DFT results

AlNb2MoW2 in C2/m, #12 by r2SCAN meta-GGA → average DOS within approximately ±0.4 eV of the Fermi level 0.712 states/eV per atom, GH 67.82 GPa, Young's modulus (Voigt–Reuss–Hill average) 184.6 GPa, highest zone-center phonon frequency of the computed cell 334.7 cm^-1, energy relative to the composition-weighted average of AlNb2Mo3 and AlNb2W3 in their Cmmm forms 9.883 meV per atom, isotropic Poisson ratio (VRH) 0.360
Hf2Pb in I4/mcm, #140 by r²SCAN+rVV10 → average DOS within approximately ±0.4 eV of the Fermi level 0.397 states/eV per atom
Zr4Hf3TiGe4 in I-42m, #121, constrained to the Zr4TiNb3Ge4 lattice by r2SCAN meta-GGA → average DOS within approximately ±0.4 eV of the Fermi level 0.646 states/eV per atom
CoNi2Ga in P4/mmm, #123 by WC → average DOS within approximately ±0.4 eV of the Fermi level 1.196 states/eV per atom, spin polarization ratio near the Fermi energy -64.61 %, max. atomic spin moment ms 1.299 Bohr magnetons
Sn4P5N3 in R3, #146 by DFT (PBEsol) → average DOS within approximately ±0.4 eV of the Fermi level 0.249 states/eV per atom, energy relative to the composition-weighted average of SnN2 and SnP2 in their Pa-3 forms 62.59 meV per atom
WNbC2 in P31m, #157 by HSE06 hybrid DFT → average DOS within approximately ±0.4 eV of the Fermi level 0.236 states/eV per atom
Ga4N3As in Cm, #8 by DFT-LDA → average DOS within approximately ±0.4 eV of the Fermi level 0.067 states/eV per atom
Ga2Al3O8 in C2/m, +2% biaxial strain in the (010) plane by r2SCAN meta-GGA → average DOS within approximately ±0.4 eV of the Fermi level 0.411 states/eV per atom, elastic strain energy 8.945 meV per atom, average in-plane stress (σxx + σyy)/2 (tensile > 0) 7.077 GPa
LaAgInGa2 in C2, #5 by r2SCAN meta-GGA → average DOS within approximately ±0.4 eV of the Fermi level 0.296 states/eV per atom, highest zone-center phonon frequency of the computed cell 221.2 cm^-1
Y4HfZrN6 in C2/m, #12, -3.6% equibiaxial strain in (001), other strain components zero by r²SCAN+SOC → average DOS within approximately ±0.4 eV of the Fermi level 0.174 states/eV per atom, elastic strain energy 58.89 meV per atom, average in-plane stress (σxx + σyy)/2 (tensile > 0) -20.97 GPa
CoPtNi2 in F222, #22 by HISS (remark: doubtful: the cell isn't fully relaxed) → average DOS within approximately ±0.4 eV of the Fermi level 0.265 states/eV per atom, spin polarization ratio near the Fermi energy -28.70 %, max. atomic spin moment ms 2.331 Bohr magnetons
L12 VPd3 by DFT (PBEsol) → average DOS within approximately ±0.4 eV of the Fermi level 1.005 states/eV per atom, spin polarization ratio near the Fermi energy 75.94 %, highest zone-center phonon frequency of the computed cell 255.3 cm^-1, max. atomic spin moment ms 1.321 Bohr magnetons
Ca2CoNi2 in C2/m by PBEsol+SOC (remark: not the ground state) → average DOS within approximately ±0.4 eV of the Fermi level 1.065 states/eV per atom, max. atomic spin moment ms 0.984 Bohr magnetons, largest magnitude of the atomic orbital moment μL 0.070 Bohr magnetons
Hf3Nb5Ru4 in I4/mmm, #139, -1% uniaxial strain parallel to [001] by DFT-LDA → average DOS within approximately ±0.4 eV of the Fermi level 0.845 states/eV per atom
RuAl in R-3m by DFT-LDA → average DOS within approximately ±0.4 eV of the Fermi level 0.754 states/eV per atom
Ti3V3C4Si2 in P3m1 by HSE06 hybrid DFT → average DOS within approximately ±0.4 eV of the Fermi level 0.281 states/eV per atom